Computed values

Formula	Symmetry	Case	Method	Remark	Result
CsKAgAuCl6	P42/mmc	-	PBE	doubtful: it includes the strain energy of another functional's geometry	heat of formation -1.04 eV atom⁻¹
Ga3AlN4	P3m1	-	PBEsol	-	V/N 11.1 Å³ per atom
Ba3SrTa2O9	P63/mmc	-0.8% biaxial strain in the (10-10) plane	PBEsol	-	electron band mass 1.27 m_e
K2TaAsO6	Fm-3m	-	PBEsol	-	electron band mass 0.35 m_e
HfZrSi2O8	C222	-	SevenNet-l3i5 (machine-learned potential)	-	V/N 11.7 Å³ per atom
tetragonal CuMnAs	P4/nmm	-	LDA	-	calculated band gap 0.00 eV
Ga2B2N3As	Pmm2	at 3 GPa	LDA	-	V/N 12.6 Å³ per atom
K3RbCr2O8	P-3m1	-	PBE+U	doubtful	electron band mass 4.16 m_e
ScGe2SbTe5	P3m1	-1% biaxial strain in the (0001) plane	GLLB-SC	-	calculated band gap 0.70 eV
TiGe2O6	C222	-	PBE	doubtful	Ge-site bond length averaged over the 4 nearest neighbours 1.756 Å
CeLaOs4	F-43m	-	PBEsol	-	theoretical density 15.77 g cm⁻³; average nearest-neighbor distance 2.838 Å; unit-cell parameter a 7.595 Å; Os-site bond length averaged over the 6 nearest neighbours 2.685 Å
RuVO4	P21/c	-	PBEsol	-	density of states within about 0.4 eV of the Fermi energy 0.854 states/eV per atom
HgZnS2	R-3m	-	PBE	-	density of states within about 0.2 eV of the Fermi energy 0.292 states/eV per atom; mean magnitude of the group velocity on the Fermi surface 4.120 10⁵ m/s
CdPbSSe	R3m	-	LDA	-	V/N 29.5 Å³ per atom
NaY2FeO6	R-3	-	HSE06	-	net magnetization 0.30 μB per atom
AgGaSTe	Fmmm	at 1 GPa	PBEsol	-	calculated band gap 0.00 eV
Ge2ZrHfO6	Pmm2	-	r²SCAN	-	electron band mass 0.52 m_e
In4AlP5	Imm2	-	PET-OMat-S (machine-learned potential)	-	bulk modulus K 63 GPa
Ca7Mn4Ga4Sn9	P4/m	-	PBE	-	V/N 24.3 Å³ per atom
CuBiO2	Pnma	-	PBEsol	-	calculated band gap 0.55 eV
NiAs-type molybdenum mononitride	P63/mmc	+4.5% biaxial strain in the (0001) plane	LDA	-	density of states within about 0.2 eV of the Fermi energy 0.522 states/eV per atom; mean magnitude of the group velocity on the Fermi surface 6.137 10⁵ m/s
TaZn2	Cmmm	+1.6% uniaxial strain along [001], other dimensions held	PBEsol	-	density of states within about 0.2 eV of the Fermi energy 0.293 states/eV per atom; total energy per atom referenced to zero strain 2.115 meV atom⁻¹; σ_uniaxial (tensile > 0) 3.085 GPa
Ag4PdAuSn2	Pm	-	PBEsol	-	heat of formation -0.15 eV atom⁻¹
RuIr	P-6m2	-3% biaxial strain in the (0001) plane, other dimensions held	RPBE	-	density of states within about 0.2 eV of the Fermi energy 0.831 states/eV per atom; mean magnitude of the group velocity on the Fermi surface 6.033 10⁵ m/s
Ti4W3IrSi8	Pm	-	PBEsol	-	heat of formation -0.46 eV atom⁻¹
bismuth selenochloride	Pnma	-	PBE+D3(BJ)	-	V/N 27.4 Å³ per atom
AuInSn	Cm	+1% biaxial strain in the (001) plane	LDA	-	V/N 23.4 Å³ per atom
SnSi3	P-4m2	-	PBEsol	-	V/N 23.2 Å³ per atom
MnCo2	P-3m1	+1% uniaxial strain along [1-100]	PBEsol	-	V/N 10.1 Å³ per atom
Mn3Co2Ni7	P2/m	-	MEAM (force field)	-	bulk modulus K 180 GPa
2H-SiGe	-	+1.6% biaxial strain in the (10-10) plane	Tersoff (force field)	-	total energy per atom referenced to zero strain 6.180 meV atom⁻¹; average in-plane stress (tensile positive) 2.843 GPa
CoAl	P213	-	EAM (force field)	without LO-TO splitting	highest phonon wavenumber at q = 0 (without LO–TO splitting) 332 cm⁻¹